1. Cs₃O₂Pd in P4₂/mnm, gap: HSE06, wavelength: 589, thickness: 500: r2SCAN with independent particles and HSE06's gap difference in optical absorption threshold between polarizations 0.07 eV, linear absorption coefficient at a wavelength of 589 nm 0.00 per μm, theoretical maximum solar cell efficiency for a film 500 nm thick 4.5 %, high-frequency dielectric constant ε∞ in the independent-particle approximation 3.88